When TaBr5 + SiH(CH3)3 → TaHBr4 + SiBr(CH3)3 (gas-phase ligand exchange) is calculated with r2SCAN-D4//ωB97X-D3(BJ) (remark: not checked against measurements), the reaction enthalpy ΔH_r (298 K) is 6.9 kJ mol⁻¹.

We ran PW6B95-D3(BJ)//ωB97X-D3(BJ) on the RuF4 + GeH3F abstraction channel of the gas-phase RuF5 + GeH3 reaction (remark: the same calculation in ωB97M-V missed its lab check on transition metals' reaction enthalpies) and found that its reaction enthalpy ΔH_r (298 K) is -278.3 kJ mol⁻¹.

When the protonolysis reaction SnCl2(g) + HBr(g) → SnBrCl(g) + HCl(g) is calculated with PW6B95-D3(BJ)//ωB97X-D3(BJ), the reaction enthalpy ΔH_r (298 K) is -12.5 kJ mol⁻¹.

When the protonolysis reaction Ta(CH3)3Cl2(g) + CH3CH2OH(g) → Ta(CH3CH2O)(CH3)2Cl2(g) + CH4(g) is calculated with r2SCAN-D4//ωB97X-D3(BJ) (remark: the same calculation in ωB97M-V missed its lab check on transition metals' reaction enthalpies), the reaction enthalpy ΔH_r (298 K) is -183.2 kJ mol⁻¹.

When the Ta(CH3)3Cl + GeH3Cl abstraction channel of the gas-phase Ta(CH3)3Cl2 + GeH3 reaction is calculated with r2SCAN-D4//ωB97X-D3(BJ) (remark: the same calculation in ωB97M-V missed its lab check on transition metals' reaction enthalpies; strong spin-orbit coupling is left out), the reaction enthalpy ΔH_r (298 K) is 29.2 kJ mol⁻¹.

When the protonolysis reaction ScClF2(g) + HF(g) → ScF3(g) + HCl(g) is calculated with PW6B95-D3(BJ)//ωB97X-D3(BJ) (remark: the same calculation in ωB97M-V missed its lab check on transition metals' reaction enthalpies), the reaction enthalpy ΔH_r (298 K) is -15.2 kJ mol⁻¹.

We ran CCSD(T)//ωB97X-D3(BJ) on Ru(CH3)2Cl2 + Al(CH3)3 → Ru(CH3)3Cl + Al(CH3)2Cl (gas-phase ligand exchange) (remark: not checked against measurements) and found that its reaction enthalpy ΔH_r (298 K) is -75.2 kJ mol⁻¹.

We ran PW6B95-D3(BJ)//ωB97X-D3(BJ) on the gas-phase protolysis Sn(N(CH3)2)4 + N2H4 → Sn(N(CH3)2)3(NH2NH) + HN(CH3)2 and found that its reaction enthalpy ΔH_r (298 K) is 4.8 kJ mol⁻¹.

When Mo(N(CH3)2)4 + AlH3 → MoH(N(CH3)2)3 + AlH2(N(CH3)2) (gas phase) is calculated with PW6B95-D3(BJ)//ωB97X-D3(BJ) (remark: not checked against measurements), the reaction enthalpy ΔH_r (298 K) is -14.5 kJ mol⁻¹.

We ran ωB97M-V//ωB97X-D3(BJ) on ZrCl4 + GeH4 → ZrHCl3 + GeH3Cl (gas-phase ligand exchange) (remark: not checked against measurements) and found that its reaction enthalpy ΔH_r (298 K) is 129.2 kJ mol⁻¹, its ΔG_rxn (100 °C, 1 bar) is 118.3 kJ mol⁻¹, its ΔG_rxn (200 °C, 1 bar) is 115.1 kJ mol⁻¹, its ΔG_rxn (300 °C, 1 bar) is 111.8 kJ mol⁻¹ and its ΔG_rxn (400 °C, 1 bar) is 108.4 kJ mol⁻¹.

We ran ωB97M-V//ωB97X-D3(BJ) on the gas-phase protolysis SnCl2F2 + HF → SnClF3 + HCl and found that its reaction enthalpy ΔH_r (298 K) is 33.6 kJ mol⁻¹, its ΔG_rxn (100 °C, 1 bar) is 33.6 kJ mol⁻¹, its ΔG_rxn (200 °C, 1 bar) is 33.5 kJ mol⁻¹, its ΔG_rxn (300 °C, 1 bar) is 33.4 kJ mol⁻¹ and its ΔG_rxn (400 °C, 1 bar) is 33.4 kJ mol⁻¹.

We ran PW6B95-D3(BJ)//ωB97X-D3(BJ) on the gas-phase protolysis W(OH)2Cl4 + H2O → W(OH)3Cl3 + HCl (remark: the same calculation in ωB97M-V missed its lab check on transition metals' reaction enthalpies) and found that its reaction enthalpy ΔH_r (298 K) is -4.7 kJ mol⁻¹.